Calculated properties

| Compound | Space group | Theory | Result | experiment |
|---|---|---|---|---|
| AlAgMg₂ | I4/mmm | r²SCAN | density 4.11 g/cm3; atomization energy per atom 2.52 eV/atom; DOS at the Fermi level 0.294 per eV per atom | - |
| Li₄P₂S₆ | P3̄1m | r²SCAN | density 2.22 g/cm3; energy relative to competing phases -40 meV/atom; atomization energy per atom 3.59 eV/atom | - |
| NaLuTi2O6 | Pmn21 | r²SCAN | density 6.01 g/cm3; energy relative to competing phases 1 meV/atom; atomization energy per atom 6.48 eV/atom | - |
| wurtzite ZnS | - | r²SCAN | density 4.13 g/cm3; energy relative to competing phases -598 meV/atom; atomization energy per atom 3.18 eV/atom | density = 4.09 g/cm³ (wurtzite 2H, X-ray density); ZnS (phase not stated): cohesive energy = 145.8 kcal/mol, or 3.161 eV per atom (atomization energy per formula unit) |